Relaxed structures from a DFT study of Tl on Si's site at the perfect 60° dislocation in Si (Fd-3m)

They can include metastable forms and reference structures, such as a clean host or a free molecule. Learned potentials proposed many of the starting structures, and made any amorphous part.

The defect in the dipole's cell (Si575Tl), relaxed in r2SCAN:
576
Lattice="18.2425 -18.9558 -1.0481 21.6862 18.9558 0.6063 0 0 15.3992" pbc="T T T"
Si 23.814 -0.4 -0.18
Si 25.939 0.483 -0.177
Si 17.622 -2.761 -0.064
Si 19.825 -16.199 0.01
Si 22.109 -15.401 0.022
Si 20.047 -6.723 0.048
Si 22.258 -5.924 0.046
Si 15.472 -3.597 0.003
Si 22.078 -3.557 -0.023
Si 24.278 -2.744 -0.006
Si 15.478 -15.434 0.063
Si 15.634 -13.083 0.134
Si 22.274 -13.033 0.071
Si 17.84 -12.251 0.087
Si 24.548 -12.269 0.111
Si 17.888 -9.892 0.105
Si 24.594 -9.874 0.107
Si 20.099 -9.087 0.08
Si 13.498 -6.834 0.143
Si 26.842 -6.648 0.118
Si 15.64 -5.95 0.083
Si 11.298 -3.178 0.139
Si 13.538 -9.152 0.173
Si 26.851 -9.074 0.165
Si 29.095 -5.756 0.174
Si 29.069 -3.295 0.155
Si 11.339 -9.883 0.342
Si 31.539 -2.635 0.341
Si 10.893 -0.93 0.328
Si 32.233 -0.327 0.443
Si 9.129 -6.142 0.48
Si 38.806 -0.423 0.515
Si 34.507 0.396 0.515
Si 6.914 -6.784 0.604
Si 9.145 -3.857 0.588
Si 34.945 2.731 0.727
Si 4.997 -2.744 0.756
Si 30.791 3.839 0.89
Si 33.022 6.767 0.878
Si 5.439 -0.409 0.968
Si 7.712 0.312 1.038
Si 1.153 0.413 0.975
Si 30.807 6.123 1.002
Si 29.047 0.905 1.143
Si 8.401 2.62 1.133
Si 28.597 9.866 1.14
Si 28.637 3.153 1.336
Si 10.842 3.289 1.342
Si 10.841 5.741 1.297
Si 26.437 6.817 1.337
Si 13.093 9.039 1.324
Si 26.398 9.135 1.309
Si 24.305 13.069 1.349
Si 17.674 5.913 1.434
Si 24.287 5.95 1.403
Si 13.098 6.621 1.367
Si 19.886 6.711 1.433
Si 19.835 9.075 1.402
Si 15.344 9.86 1.377
Si 22.045 9.882 1.376
Si 22.097 12.241 1.396
Si 15.391 12.257 1.37
Si 17.669 13.02 1.415
Si 24.466 15.421 1.42
Si 15.62 2.724 1.495
Si 22.303 2.749 1.546
Si 17.828 3.548 1.515
Si 24.448 3.602 1.487
Si 17.865 15.388 1.477
Si 20.141 16.188 1.484
Si 13.972 -0.456 1.672
Si 20.53 -0.41 1.728
Si 16.111 0.388 1.661
Si 22.708 0.406 1.734
Si 27.179 -0.294 1.75
Si 18.755 -15.399 1.944
Si 18.74 -3.569 1.882
Si 25.538 -3.496 1.939
Si 14.37 -2.806 1.921
Si 20.92 -2.76 1.875
Si 16.519 -16.238 1.968
Si 18.928 -13.039 2.001
Si 21.167 -12.237 1.996
Si 21.22 -9.869 2.005
Si 16.793 -9.099 2.035
Si 23.458 -9.079 2.021
Si 16.735 -6.745 2.01
Si 23.419 -6.698 1.983
Si 18.92 -5.929 1.965
Si 25.655 -5.882 2.02
Si 12.36 -3.908 2.044
Si 27.787 -2.611 2.014
Si 14.572 -12.264 2.066
Si 14.609 -9.927 2.094
Si 27.975 -9.919 2.11
Si 30.225 -6.616 2.129
Si 12.434 -6.19 2.12
Si 32.518 -5.879 2.242
Si 10.235 -9.164 2.304
Si 32.637 -3.491 2.279
Si 34.991 -2.763 2.346
Si 31.169 0.706 2.264
Si 10.229 -6.865 2.366
Si 35.502 -0.431 2.438
Si 8.131 -2.95 2.547
Si 37.771 0.38 2.455
Si 5.868 -5.963 2.551
Si 5.946 -3.637 2.649
Si 33.95 3.611 2.667
Si 10.848 -0.897 2.773
Si 31.746 2.932 2.759
Si 34.052 5.941 2.775
Si 2.197 -0.396 2.9
Si 4.483 0.407 2.937
Si 8.571 -0.667 2.958
Si 4.956 2.745 2.995
Si 29.714 6.826 2.976
Si 29.696 9.128 3.037
Si 7.301 3.467 3.059
Si 7.421 5.859 3.093
Si 27.548 6.044 3.244
Si 9.71 6.601 3.197
Si 11.964 9.902 3.219
Si 25.309 9.936 3.227
Si 12.149 2.624 3.322
Si 14.288 5.869 3.311
Si 16.52 6.691 3.347
Si 23.183 6.741 3.322
Si 16.482 9.072 3.311
Si 23.133 9.092 3.296
Si 18.721 9.859 3.328
Si 18.775 12.228 3.338
Si 25.348 12.262 3.26
Si 21.016 13.03 3.333
Si 25.554 2.799 3.418
Si 14.398 3.489 3.387
Si 21.17 3.559 3.449
Si 27.646 3.719 3.369
Si 21.003 5.918 3.364
Si 21.207 15.39 3.397
Si 23.447 16.221 3.376
Si 12.689 0.306 3.502
Si 18.986 2.749 3.463
Si 17.214 -0.424 3.627
Si 19.376 0.402 3.621
Si 23.923 -0.39 3.679
Si 26.093 0.489 3.679
Si 15.475 -3.603 3.849
Si 22.101 -3.552 3.812
Si 17.619 -2.768 3.792
Si 24.32 -2.74 3.834
Si 19.822 -16.196 3.859
Si 15.461 -15.434 3.899
Si 22.104 -15.393 3.87
Si 22.272 -13.027 3.919
Si 17.838 -12.253 3.934
Si 20.1 -9.085 3.928
Si 20.049 -6.719 3.895
Si 15.638 -5.958 3.939
Si 22.262 -5.921 3.895
Si 11.221 -2.997 3.853
Si 15.628 -13.079 3.972
Si 24.546 -12.264 3.958
Si 17.888 -9.891 3.953
Si 24.593 -9.871 3.955
Si 26.85 -9.073 4.015
Si 13.51 -6.875 4.048
Si 26.839 -6.647 3.969
Si 29.092 -5.762 4.031
Si 29.075 -3.311 3.976
Si 13.541 -9.185 4.052
Si 11.335 -9.908 4.197
Si 31.505 -2.644 4.191
Si 32.057 -0.307 4.209
Si 9.138 -6.096 4.317
Si 34.402 0.405 4.326
Si 6.925 -6.757 4.446
Si 9.138 -3.798 4.413
Si 38.809 -0.429 4.367
Si 5.028 -2.746 4.621
Si 34.919 2.73 4.56
Si 33.011 6.74 4.735
Si 1.136 0.418 4.817
Si 30.798 3.78 4.767
Si 5.543 -0.42 4.858
Si 30.797 6.078 4.864
Si 7.885 0.292 4.975
Si 8.435 2.628 4.993
Si 28.6 9.891 4.984
Si 26.425 6.857 5.132
Si 26.394 9.167 5.129
Si 10.858 3.3 5.2
Si 10.848 5.75 5.15
Si 24.29 5.953 5.237
Si 13.099 6.636 5.211
Si 13.087 9.063 5.166
Si 15.344 9.863 5.226
Si 22.048 9.881 5.23
Si 22.101 12.241 5.249
Si 15.389 12.256 5.225
Si 24.313 13.064 5.21
Si 15.611 2.719 5.343
Si 28.714 2.977 5.326
Si 24.44 3.602 5.321
Si 17.672 5.908 5.286
Si 19.885 6.706 5.286
Si 19.837 9.071 5.254
Si 17.665 13.017 5.263
Si 17.837 15.384 5.314
Si 24.49 15.419 5.282
Si 20.123 16.185 5.323
Si 22.296 2.753 5.384
Si 17.825 3.54 5.368
Si 13.841 -0.503 5.496
Si 16.009 0.373 5.497
Si 22.706 0.409 5.544
Si 20.541 -0.412 5.551
Si 18.746 -3.572 5.725
Si 20.925 -2.761 5.708
Si 27.239 -0.32 5.674
Si 16.503 -16.234 5.81
Si 18.747 -15.403 5.793
Si 21.164 -12.24 5.847
Si 23.415 -6.702 5.835
Si 18.928 -5.931 5.816
Si 12.287 -3.74 5.809
Si 25.533 -3.505 5.793
Si 14.372 -2.811 5.762
Si 27.789 -2.644 5.839
Si 18.924 -13.042 5.851
Si 14.59 -12.278 5.921
Si 21.216 -9.871 5.855
Si 16.798 -9.097 5.885
Si 23.455 -9.083 5.873
Si 16.744 -6.742 5.86
Si 12.386 -6.064 5.936
Si 25.651 -5.889 5.875
Si 14.627 -9.952 5.954
Si 27.975 -9.915 5.961
Si 30.223 -6.609 5.993
Si 10.239 -9.146 6.145
Si 32.516 -5.869 6.094
Si 32.635 -3.476 6.133
Si 10.221 -6.844 6.206
Si 34.989 -2.758 6.191
Si 31.366 0.65 6.226
Si 35.461 -0.42 6.25
Si 37.75 0.383 6.285
Si 5.885 -5.958 6.407
Si 8.192 -2.95 6.422
Si 29.086 0.877 6.41
Si 5.99 -3.629 6.515
Si 33.994 3.62 6.531
Si 31.807 2.932 6.634
Si 34.069 5.946 6.63
Si 2.178 -0.392 6.726
Si 4.445 0.419 6.744
Si 4.955 2.75 6.835
Si 29.706 6.848 6.815
Si 8.772 -0.725 6.915
Si 7.301 3.482 6.899
Si 7.42 5.869 6.938
Si 29.7 9.147 6.877
Si 9.709 6.607 7.046
Si 27.572 3.89 7.134
Si 27.501 6.171 7.06
Si 23.142 9.086 7.148
Si 11.965 9.907 7.072
Si 25.327 9.91 7.087
Si 25.365 12.247 7.116
Si 12.151 2.593 7.18
Si 25.543 2.815 7.243
Si 14.394 3.478 7.235
Si 14.285 5.86 7.153
Si 21.013 5.915 7.216
Si 16.516 6.687 7.196
Si 23.198 6.732 7.172
Si 16.479 9.068 7.159
Si 18.718 9.856 7.175
Si 18.772 12.224 7.185
Si 21.012 13.028 7.179
Si 21.2 15.388 7.231
Si 23.433 16.225 7.21
Si 18.994 2.747 7.312
Si 21.18 3.554 7.302
Si 17.218 -0.42 7.444
Si 12.752 0.28 7.424
Si 23.809 -0.4 7.508
Si 19.394 0.399 7.451
Si 25.935 0.479 7.479
Si 22.079 -3.559 7.65
Si 17.623 -2.762 7.635
Si 19.825 -16.199 7.706
Si 22.109 -15.401 7.719
Si 20.047 -6.723 7.748
Si 22.258 -5.925 7.747
Si 15.472 -3.597 7.704
Si 24.279 -2.743 7.669
Si 15.476 -15.435 7.762
Si 15.633 -13.083 7.833
Si 22.274 -13.033 7.769
Si 17.839 -12.252 7.786
Si 24.548 -12.269 7.81
Si 17.888 -9.892 7.804
Si 24.594 -9.874 7.808
Si 20.099 -9.087 7.78
Si 13.498 -6.834 7.843
Si 26.841 -6.647 7.823
Si 15.64 -5.95 7.783
Si 29.062 -3.293 7.815
Si 11.298 -3.178 7.841
Si 13.539 -9.152 7.872
Si 26.851 -9.074 7.868
Si 29.092 -5.755 7.898
Si 11.339 -9.883 8.042
Si 10.893 -0.93 8.03
Si 31.532 -2.636 8.065
Si 32.225 -0.327 8.149
Si 9.129 -6.142 8.18
Si 38.807 -0.423 8.206
Si 34.502 0.395 8.218
Si 6.914 -6.785 8.304
Si 9.145 -3.857 8.29
Si 34.943 2.73 8.427
Si 4.997 -2.745 8.455
Si 30.792 3.841 8.592
Si 33.022 6.768 8.577
Si 5.439 -0.41 8.667
Si 7.712 0.312 8.736
Si 1.153 0.413 8.669
Si 30.807 6.125 8.702
Si 8.401 2.62 8.831
Si 28.597 9.866 8.84
Si 29.035 0.906 8.858
Si 28.639 3.156 9.038
Si 10.842 3.289 9.04
Si 10.841 5.741 8.994
Si 26.437 6.816 9.038
Si 13.094 9.036 9.004
Si 26.397 9.134 9.009
Si 24.305 13.069 9.048
Si 17.675 5.912 9.133
Si 24.293 5.937 9.099
Si 13.099 6.619 9.052
Si 19.887 6.71 9.132
Si 19.836 9.074 9.101
Si 15.343 9.861 9.073
Si 22.047 9.88 9.076
Si 22.098 12.24 9.094
Si 15.389 12.259 9.076
Si 17.668 13.019 9.11
Si 17.866 15.388 9.148
Si 24.466 15.42 9.118
Si 15.622 2.724 9.194
Si 22.306 2.747 9.243
Si 17.83 3.546 9.215
Si 24.458 3.585 9.179
Si 20.142 16.188 9.164
Si 13.974 -0.456 9.372
Si 20.534 -0.412 9.424
Si 27.129 -0.259 9.409
Si 16.114 0.387 9.361
Si 22.711 0.405 9.431
Si 18.758 -15.399 9.642
Si 18.751 -3.568 9.577
Si 25.505 -3.491 9.609
Si 14.373 -2.806 9.622
Si 20.935 -2.761 9.566
Si 27.68 -2.542 9.576
Si 16.524 -16.237 9.665
Si 18.929 -13.038 9.7
Si 21.167 -12.238 9.695
Si 21.219 -9.869 9.704
Si 16.794 -9.098 9.734
Si 23.456 -9.08 9.722
Si 16.737 -6.744 9.709
Si 23.425 -6.698 9.685
Si 18.922 -5.929 9.665
Si 25.659 -5.881 9.727
Si 12.362 -3.908 9.745
Si 14.573 -12.264 9.765
Si 14.61 -9.927 9.794
Si 27.975 -9.926 9.811
Si 30.234 -6.664 9.833
Si 12.435 -6.19 9.82
Si 32.517 -5.878 9.949
Si 10.235 -9.164 10.004
Si 32.699 -3.486 9.976
Si 35.03 -2.767 10.025
Si 31.167 0.698 9.978
Si 10.229 -6.865 10.066
Si 35.519 -0.43 10.133
Si 37.781 0.38 10.148
Si 8.129 -2.949 10.248
Si 5.867 -5.963 10.251
Si 5.943 -3.637 10.35
Si 33.95 3.611 10.369
Si 10.848 -0.897 10.474
Si 31.745 2.928 10.458
Si 34.053 5.941 10.474
Si 2.195 -0.396 10.597
Si 4.481 0.406 10.634
Si 8.57 -0.667 10.658
Si 4.954 2.743 10.693
Si 29.714 6.826 10.676
Si 29.696 9.128 10.737
Si 7.3 3.465 10.758
Si 7.419 5.854 10.792
Si 27.548 6.043 10.945
Si 9.708 6.597 10.895
Si 11.976 9.876 10.901
Si 25.308 9.935 10.927
Si 12.149 2.624 11.021
Si 14.286 5.873 11.005
Si 16.52 6.691 11.045
Si 23.187 6.732 11.02
Si 16.481 9.071 11.009
Si 23.134 9.086 10.995
Si 18.72 9.86 11.025
Si 18.775 12.229 11.035
Si 25.346 12.262 10.96
Si 21.016 13.03 11.029
Si 25.555 2.792 11.123
Si 14.397 3.492 11.083
Si 21.174 3.558 11.148
Si 27.645 3.718 11.07
Si 21.004 5.917 11.064
Si 21.2 15.391 11.088
Si 23.442 16.221 11.071
Si 12.691 0.307 11.201
Si 18.99 2.748 11.162
Si 17.219 -0.423 11.328
Si 19.383 0.4 11.321
Si 23.916 -0.39 11.38
Si 26.084 0.484 11.384
Si 15.483 -3.602 11.548
Si 22.108 -3.55 11.513
Si 17.63 -2.767 11.491
Si 24.323 -2.738 11.535
Si 19.821 -16.199 11.558
Si 15.479 -15.421 11.598
Si 22.101 -15.399 11.569
Si 22.266 -13.036 11.619
Si 17.844 -12.247 11.633
Si 20.103 -9.083 11.628
Si 20.052 -6.717 11.594
Si 15.639 -5.957 11.639
Si 22.266 -5.919 11.595
Tl 29.146 -3.237 11.649
Si 11.22 -2.997 11.553
Si 15.636 -13.07 11.671
Si 24.537 -12.278 11.657
Si 17.891 -9.887 11.653
Si 24.583 -9.892 11.655
Si 26.831 -9.098 11.715
Si 13.511 -6.874 11.747
Si 26.842 -6.688 11.67
Si 29.099 -5.894 11.735
Si 13.542 -9.185 11.751
Si 11.336 -9.908 11.897
Si 31.699 -2.585 11.907
Si 32.145 -0.271 11.912
Si 9.137 -6.096 12.017
Si 34.452 0.44 12.027
Si 6.924 -6.757 12.146
Si 9.137 -3.798 12.113
Si 38.812 -0.43 12.065
Si 5.021 -2.746 12.321
Si 34.944 2.753 12.26
Si 33.012 6.74 12.435
Si 1.137 0.416 12.516
Si 30.797 3.78 12.467
Si 5.539 -0.421 12.557
Si 30.798 6.077 12.564
Si 7.882 0.291 12.674
Si 8.434 2.627 12.692
Si 28.599 9.89 12.684
Si 10.847 5.748 12.85
Si 26.424 6.856 12.833
Si 26.393 9.167 12.829
Si 10.857 3.299 12.899
Si 24.291 5.948 12.941
Si 13.1 6.633 12.91
Si 13.088 9.055 12.865
Si 15.344 9.859 12.926
Si 22.047 9.88 12.928
Si 22.099 12.242 12.947
Si 15.394 12.253 12.924
Si 24.31 13.065 12.91
Si 15.611 2.723 13.042
Si 28.714 2.971 13.025
Si 24.444 3.596 13.03
Si 17.671 5.909 12.985
Si 19.885 6.707 12.985
Si 19.835 9.073 12.953
Si 17.669 13.016 12.963
Si 17.849 15.383 13.012
Si 24.481 15.42 12.982
Si 20.128 16.184 13.022
Si 22.297 2.754 13.087
Si 17.826 3.541 13.066
Si 13.842 -0.502 13.195
Si 16.009 0.376 13.196
Si 22.71 0.41 13.25
Si 20.546 -0.412 13.257
Si 18.755 -3.57 13.43
Si 20.937 -2.761 13.416
Si 27.206 -0.304 13.416
Si 16.509 -16.233 13.511
Si 18.751 -15.403 13.494
Si 21.164 -12.241 13.547
Si 23.421 -6.703 13.534
Si 18.93 -5.929 13.515
Si 12.289 -3.74 13.507
Si 25.507 -3.503 13.522
Si 14.375 -2.81 13.459
Si 18.925 -13.041 13.552
Si 14.592 -12.276 13.621
Si 21.216 -9.872 13.556
Si 16.8 -9.096 13.585
Si 23.454 -9.085 13.571
Si 16.746 -6.741 13.56
Si 12.387 -6.064 13.635
Si 25.656 -5.89 13.568
Si 14.628 -9.951 13.654
Si 27.976 -9.923 13.661
Si 30.233 -6.657 13.688
Si 27.691 -2.59 13.675
Si 10.239 -9.146 13.844
Si 32.518 -5.871 13.788
Si 32.706 -3.475 13.843
Si 10.221 -6.844 13.905
Si 35.029 -2.761 13.911
Si 31.377 0.649 13.918
Si 35.481 -0.417 13.953
Si 37.762 0.384 13.989
Si 5.884 -5.958 14.107
Si 8.189 -2.949 14.121
Si 29.091 0.865 14.095
Si 5.987 -3.628 14.214
Si 33.997 3.622 14.23
Si 31.809 2.93 14.333
Si 34.071 5.947 14.33
Si 2.175 -0.392 14.429
Si 4.442 0.418 14.446
Si 4.953 2.749 14.535
Si 29.706 6.847 14.515
Si 8.771 -0.724 14.615
Si 7.299 3.48 14.6
Si 7.418 5.865 14.638
Si 29.7 9.146 14.577
Si 9.708 6.603 14.747
Si 27.57 3.886 14.832
Si 27.501 6.169 14.76
Si 23.14 9.088 14.846
Si 11.975 9.881 14.789
Si 25.326 9.911 14.787
Si 25.364 12.249 14.816
Si 12.151 2.594 14.88
Si 14.393 3.482 14.937
Si 14.282 5.866 14.858
Si 21.011 5.917 14.915
Si 16.515 6.687 14.896
Si 23.195 6.735 14.871
Si 16.479 9.067 14.859
Si 18.717 9.858 14.876
Si 18.772 12.226 14.886
Si 21.011 13.029 14.88
Si 21.193 15.389 14.939
Si 23.427 16.225 14.914
Si 18.993 2.748 15.012
Si 25.539 2.818 14.97
Si 21.178 3.556 15.002
Si 17.217 -0.419 15.144
Si 12.752 0.281 15.123
Si 19.393 0.4 15.153
